Computed values

Formula & Case & Method & Remark & IP_vert [eV] & Ionization energy (adiabatic) [eV] & Vertical electron affinity EA_v [eV] & Adiabatic electron affinity (EA_a) [eV] & First VDE of the corresponding monoanion [eV] \\
\hline
gaseous InMeF & name: fluoro(methyl)indium & ωB97M-V//ωB97X-D3(BJ) & not checked against measurements & 8.19 & 7.16 & 1.58 & 1.91 & 2.08 \\